DFT results

| Compound | Space group | Case | Theory | Remark | Result |
|---|---|---|---|---|---|
| Y6Ir3Co2NiZn3 | Imm2, #44 | - | r2SCAN | - | DOS within ~0.4 eV of EF 0.634 states/eV per atom; mixing energy relative to Y2IrCoZn and Y2IrNiZn in the Imm2 structure 1.583 meV per atom |
| purple plague (AuAl2) | - | rhodium-for-aluminum substitution, 1 in 32 | r²SCAN+SOC | doubtful | DOS within ~0.4 eV of EF 0.316 states/eV per atom |
| Pd2Pt7AuAg | Cm | - | PBEsol | - | cell volume per atom 15 A^3/atom |
| Ti6GaC | R-3 | P substituting for C, 1 in 4 | PBEsol | - | substitutional energy 0.7 eV |
| TaPt5 | Cmmm, #65 | (010) surface, 5.9 Å film | r2SCAN | - | avg. NN distance rNN 2.704 angstrom; separation of the film's two opposite outermost atomic planes 3.718 angstrom; minimum interatomic distance 2.702 angstrom |
| PtSn2Nb2S10 | Cm | sheet, 2 layers | r²SCAN+rVV10 | - | ionization potential 5.9 eV |
| CdSbO3 | R3, #146 | - | vdW-DF-cx | - | calculated maximum bandgap in the neighbourhood of the Fermi energy 1.276 eV; calculated energy gap between occupied and unoccupied states 1.276 eV |
| TiPdSi | Pnma | (010) surface, 3.7 Å film | HISS+SOC | doubtful: it includes the strain energy of another functional's geometry | surface energy 2.1 J/m^2 |
| Hf3O | P6322, #182 | (11-20) surface, 8.3 Å film | HISS | - | DOS within ~0.2 eV of EF 0.627 states/eV per atom |
| tetragonal GeP | I4mm, #107 | neutral phosphorus on the germanium site, 32-atom cell | PBEsol | - | DOS within ~0.4 eV of EF 0.243 states/eV per atom |
| IrPt3Ni3 | R-3 | (10-11) surface, 11.0 Å film | r2SCAN | - | electron work function 5.2 eV |
| MgZrN2 | I41/amd, #141 | (110) surface, 14.1 Å film | LDA | - | calculated energy band gap 0.8 eV |
| Na2CdGeSe4 | I-4, #82 | neutral sodium on the cadmium site, 32-atom cell | SCAN+rVV10 | - | calculated maximum bandgap in the neighbourhood of the Fermi energy 1.939 eV; calculated energy gap between occupied and unoccupied states 0.000 eV |
| TaSn2Se6 | C2/m, #12 | two-dimensional structure, 2 layers | r2SCAN | - | DOS within ~0.2 eV of EF 0.186 states/eV per atom |
| Pd5Sn2 | C2/c, #15 | bismuth-for-tin substitution, 1 in 8 | HISS | - | DOS within ~0.4 eV of EF 0.261 states/eV per atom |
| NiS2 | Pnnm, #58 | (100) surface, 9.0 Å film | LDA | - | electron work function 5.1 eV |